ωB97M-V/SMD//B3LYP-D4 gives the third transition state in the aqueous cleavage of the Si-O bond of Si(OSiH3)2F-OSiH3 (a cluster model of SiO2) by water (helped by F⁻) (3 further explicit waters, etchant at 1 mol/L, associative path; at this point: 2 H transfers) a Wiberg index of the scissile Si–O bond to the leaving group of 0.68, a central Si atomic charge (IAO) of 1.90 e and a q_IAO(leaving O) of -1.02 e. ωB97M-V/SMD//B3LYP-D4 gives the first transition state in the aqueous cleavage of the Si-O bond of SiF3-OHf(OH)3 (a cluster model of a silicate of Hf) by acid hydrolysis with H3O⁺ (3 further explicit waters, etchant at 1 mol/L, associative path; at this point: Si-O forms and H transfer) a Wiberg index of the scissile Si–O bond to the leaving group of 0.76, a central Si atomic charge (IAO) of 2.02 e, a q_IAO(leaving O) of -0.94 e and a Si-O WBO (bond being formed) of 0.42. ωB97M-V/SMD//B3LYP-D4 predicts that the first transition state in the aqueous cleavage of the Si-O bond of Si(NH2)3-OSiH3 (a cluster model of silicon oxynitride) by H3PO4 with H3O⁺ (3 further explicit waters, etchant at 1 mol/L, its parts already together, associative path; at this point: Si-O forms) has a Wiberg index of the scissile Si–O bond to the leaving group of 0.82, a central Si atomic charge (IAO) of 1.89 e, a q_IAO(leaving O) of -0.99 e and a Si-O WBO (bond being formed) of 0.05. ωB97M-V/SMD//B3LYP-D4 predicts that the first transition state in the aqueous cleavage of the Si-O bond of Si(OH)3-OSO2OH (a cluster model of SiO2 in sulfuric acid) by H2PO4⁻ (3 further explicit waters, etchant at 1 mol/L, associative path; at this point: Si-O forms) has a Wiberg index of the scissile Si–O bond to the leaving group of 0.62, a central Si atomic charge (IAO) of 1.91 e, a q_IAO(leaving O) of -0.96 e and a Si-O WBO (bond being formed) of 0.16. ωB97M-V/SMD//B3LYP-D4 gives the first intermediate in the aqueous cleavage of the Si-O bond of SiF3-OHf(OH)3 (a cluster model of a silicate of Hf) by water (helped by H3PO4) (3 further explicit waters, etchant at 1 mol/L, associative path; at this point: adduct) a Wiberg index of the scissile Si–O bond to the leaving group of 0.73, a central Si atomic charge (IAO) of 1.98 e and a q_IAO(leaving O) of -0.92 e. ωB97M-V/SMD//B3LYP-D4 predicts that the first intermediate in the aqueous cleavage of the Si-O bond of Si(NH2)3-OSiH3 (a cluster model of silicon oxynitride) by two HF (3 further explicit waters, etchant at 1 mol/L, its parts already together, associative path; at this point: adduct) has a Wiberg index of the scissile Si–O bond to the leaving group of 0.68, a central Si atomic charge (IAO) of 1.83 e, a q_IAO(leaving O) of -1.02 e and a Wiberg bond order of the new Si–F bond of 0.49. ωB97M-V/SMD//B3LYP-D4 predicts that the second transition state in the aqueous cleavage of the Si-O bond of Si(CH3)2F-OSiH3 (a cluster model of a low-k organosilicate) by water (3 further explicit waters, in pure water, associative path; at this point: H transfer) has a Wiberg index of the scissile Si–O bond to the leaving group of 0.50, a central Si atomic charge (IAO) of 1.72 e and a q_IAO(leaving O) of -1.02 e. ωB97M-V/SMD//B3LYP-D4 predicts that the second transition state for cleavage of the Si–O bond in the SiO2 cluster model SiF3-OSiH3 by H2F3⁻ in water (3 further explicit waters, etchant at 1 mol/L, associative path; at this point: Si-F forms and 4 H transfers) has a Wiberg index of the scissile Si–O bond to the leaving group of 0.62, a central Si atomic charge (IAO) of 2.03 e, a q_IAO(leaving O) of -1.00 e and a Si-F WBO (bond being formed) of 0.09.